CoGeY in #129, Ce incorporated on the Y sublattice (Ce_{Y}), on 1 of 8 sublattice sites; PBEsol+SOC; density of states within about 0.4 eV of the Fermi energy 1.057 states/eV per atom; M_tot per cell 2.772 μB; largest single-site spin moment (m_max) 0.444 μB; highest atom-resolved orbital moment mL in absolute value 0.034 μB
AgAlAu4Mg2 (11-20) in #166, slab thickness = 4.5 Å; HSEsol (remark: doubtful: it includes the strain energy of another functional's geometry); surface energy γ 1.03 J/m^2
Pd3Sb4U3 in #220, Bi incorporated on the Sb sublattice (Bi_{Sb}), on 1 of 16 sublattice sites; GGA-PBEsol; M_tot per cell 24 μB; largest single-site spin moment (m_max) 1.934 μB
BaNb2O8Zr in #164; MACE-MPA-0 (machine-learned potential); K0 64 GPa
LuPt2Si2 in #129, neutral native Lu interstitial (Lu_{i}), pure-element reservoirs, 30-atom supercell; GAM (remark: doubtful: it includes the strain energy of another functional's geometry); formation energy 4.06 eV
F2O2U, S incorporated on the F sublattice (S_{F}) in a sheet, on 1 of 14 sublattice sites; r2SCAN meta-GGA (remark: doubtful: the result may have an error that comes from the set-up or the analysis); conduction band minimum below the vacuum level 7.65 eV
Al2GdSi2 (11-20) in #164, slab thickness = 4.2 Å; EV93; E_vac − EF 3.58 eV
In6PSb5 in C2, (100) surface, 6.8 Å film; r2SCAN meta-GGA; average nearest-neighbor distance 2.730 Å; height difference between the highest and lowest nuclei in the film 5.108 Å; closest atom–atom distance 2.584 Å
C2GaNb3 in #194, Pb incorporated on the Ga sublattice (Pb_{Ga}), on 1 of 8 sublattice sites; BEEF-vdW; density of states within about 0.4 eV of the Fermi energy 0.340 states/eV per atom
AlAu2Zr in #225, Ti incorporated on the Zr sublattice (Ti_{Zr}), on 1 of 8 sublattice sites; GGA-PBEsol; density of states within about 0.4 eV of the Fermi energy 0.407 states/eV per atom
CoPd2Ti3 in #123, neutral Pd vacancy defect (v_{Pd}), pure-element reservoirs, 24-atom supercell; r2SCAN meta-GGA (remark: doubtful: it relaxed to a cell whose proportions differ from the given one's by over 8%); formation energy 2.52 eV
Sr8N4O in F-43m; mBEEF; hole effective mass mh* harmonically averaged over directions 0.836 m_e
AgCo5Ti4 (110) in #123, slab thickness = 8.4 Å; GGA-PBEsol; surface energy γ 2.04 J/m^2
CoI3 in #148; evGW0@r²SCAN; calculated E_gap 2.12 eV
Al2InP2Sb (100) in #119, slab thickness = 4.1 Å; PET-OMAD-S (machine-learned potential); surface energy γ 0.62 J/m^2
Lu5Si3 in #193, neutral Lu vacancy defect (v_{Lu}) (8-fold site), 32-atom simulation cell, Lu-rich chemical potentials; r2SCAN meta-GGA; formation energy 2.33 eV